| Crystal | Case | Theory | Result |
|---|---|---|---|
| [Ga(C3H10N2)(H2O)4]3+ cation in aqueous media | octahedral, singlet, ligand bound by 2 amine N; ligand, in any protonation state: 1,3-diaminopropane | B3LYP-D4/C-PCM with no outer waters | Ga-N(amino) bond length 2.027 Å; d_min(Ga–OH2) 2.034 Å; longest Ga–O(H2O) bond 2.059 Å |
| aqueous [Ga(C2H7NO)(H2O)4]³⁺ | octahedral, singlet, ligand bound by 1 alcohol OH and 1 amine N, protonated at coordinated alcohol O; ligand, in any protonation state: ethanolamine | B3LYP-D4/C-PCM with no outer waters | Ga-N(amino) bond length 2.022 Å; bond length from Ga to the ligand's alcohol OH 2.026 Å; d_min(Ga–OH2) 2.001 Å; longest Ga–O(H2O) bond 2.025 Å |